{"formula": "W at the coincidence-site interface formed by Ru(0001) and 3C-SiC(111) with Si termination", "case": "lowest-energy site, one solute atom per 0.76 nm², 4:3 surface unit cell match, twist angle 30°, SiC strain 1.4% and 1.4%", "xc": "r²SCAN", "remark": "an idealized interface, with no sites tried inside the SiC", "smallest W-C spacing around the W solute [Å]": 2.58, "smallest W-Ru spacing around the W solute [Å]": 2.67, "smallest W-Si spacing around the W solute [Å]": 2.82, "net atomic charge of the W solute (Bader) [e]": 0.87, "Hirshfeld-projected local moment on the W impurity atom [μB]": 0.00, "Voronoi polyhedral volume of the W solute atom [Å³]": 14.4}